Computed values

r²SCAN+rVV10 run on free-standing α-Al2O3(10-10) thin film (corundum, R-3c, 9 cation layers), bare slab, Miller indices for a 4.8 × 4.8 × 13.0 Å cell (remark: not checked against measurements) finished: σ_surf along the 4.75 Å cell vector (tension-positive convention) = 2.99 N/m, τ_⊥ (surface stress normal to the 4.75 Å cell edge, tension positive) = 4.80 N/m, shear surface stress abs(f_12) (axis 1 along the 4.75 Å lattice vector) = 0.00 N/m